Calculated properties

Task: estimate the scalar-relativistic Hartree-Fock result for a single gas-phase pair of neutral Be and Mn atoms (lowest potential curve found, separated-atom asymptote set to zero) (remark: not checked against measurements).
Answer: E_int at R = 0.1 Å 7337.2 eV, E_int at R = 0.125 Å 5151.9 eV, E_int at R = 0.15 Å 3796.5 eV, E_int at R = 0.2 Å 2229.9 eV, E_int at R = 0.25 Å 1390.8 eV and E_int at R = 0.3 Å 909.7 eV

Q: What does scalar-relativistic PBE0 give for a single gas-phase pair of neutral I and Au atoms (lowest potential curve found, separated-atom asymptote set to zero) (remark: not checked against measurements)?
A: The E_int at R = 0.9 Å is 549.7 eV, the E_int at R = 1 Å is 347.9 eV, the E_int at R = 1.1 Å is 220.5 eV, the E_int at R = 1.2 Å is 140.2 eV, the E_int at R = 1.3 Å is 89.33 eV and the E_int at R = 1.4 Å is 56.85 eV.

Task: estimate the scalar-relativistic r²SCAN result for a single gas-phase pair of neutral O and I atoms (lowest potential curve found, separated-atom asymptote set to zero) (remark: not checked against measurements).
Answer: E_int at R = 1.8 Å -2.681 eV

Q: What does scalar-relativistic LDA give for a single gas-phase pair of neutral Ag and Te atoms (lowest potential curve found, separated-atom asymptote set to zero) (remark: not checked against measurements)?
A: The E_int at R = 2.4 Å is -2.737 eV.